DFT results

| Formula | Case | Method | Remark | Result |
|---|---|---|---|---|
| F on O's site in amorphous InGaZnO4 (cooled at 3 K/ps) | at an O site originally bonded to Ga at 1.85 Å, Zn at 2.03 Å, Zn at 2.07 Å, Zn at 2.09 Å, Fermi level at the conduction band minimum, against ½F2 and ½O2 | HSE06 (relaxed in HSE06) | a learned potential made the glass; not checked against measurements; one site in one model | E^f (q = +1) -0.73 eV; E^f (q = -1) 0.86 eV |
| HCO adsorbed on Mo(110) | - | rev-vdW-DF2 | this method missed its lab check | formation energy E_f with respect to gaseous CH4, H2O and H2 0.19 eV |
| SiN(C(CH3)(NCH3))(CH3) adsorbed on Ru(0001) | - | r2SCAN+rVV10//rev-vdW-DF2 | the same calculation in rev-vdW-DF2 missed its lab check | energy of formation from CH4(g), NH3(g), SiH4(g) and H2(g) 1.79 eV |
| cyclo[CCCH2CHCCHCHCH2] adsorbed on Rh(211) | - | r2SCAN+rVV10//rev-vdW-DF2 | the same calculation in rev-vdW-DF2 missed its lab check; the slab's lower magnetic state isn't used | formation energy relative to CH4(g) and H2(g) 8.10 eV |
| Ir(cyclo[C(CH2)CHCHCHCH])(cod) adsorbed on Ir(211) | cod: 1,5-cyclooctadiene | RPBE//rev-vdW-DF2 | the same calculation in rev-vdW-DF2 missed its lab check | reaction energy of formation from solid iridium, gaseous CH4 and gaseous H2 15.60 eV |
| iPr-amd adsorbed on Al/Ni-terminated NiAl(110) | iPr-amd: N,N'-diisopropylacetamidinate | r2SCAN+rVV10//rev-vdW-DF2 | the same calculation in rev-vdW-DF2 missed its lab check | formation energy E_f with respect to gaseous CH4, NH3 and H2 6.23 eV |
| SiCl2I(ads) on hex. MoSi2(10-11) (Si-term.) | - | rev-vdW-DF2 | this method missed its lab check; the surface itself rearranges; some starts fell apart, so it may be short-lived | energy of formation from HCl(g), SiH4(g), HI(g) and H2(g) -3.33 eV |
| nitrogen-on-oxygen substitutional defect in amorphous indium-gallium-zinc oxide (In:Ga:Zn molar ratio of 1:4:1) | relative to half a molecule each of N2 and O2, electron chemical potential at the CBM, O site originally bonded to Ga at 1.88, 1.89 and 2.00 Å | DD-PBE0 | a learned potential made the glass; not checked against measurements, and a related check on crystals missed; one site in one model; may include the glass's own relaxation; includes a lasting rearrangement of the glass | E^f (q = +1) 6.87 eV |
| cyclo[C(CH2CH3)CH2CH2CHCH] adsorbed on Si-terminated CoSi2(111) | - | optB88-vdW//rev-vdW-DF2 | the same calculation in rev-vdW-DF2 missed its lab check | formation energy relative to CH4(g) and H2(g) 5.34 eV |
| NH2/C49-TiSi2(021) (Si-terminated, a < c < b) | - | rev-vdW-DF2 | this method missed its lab check | formation energy relative to NH3(g) and H2(g) -1.39 eV |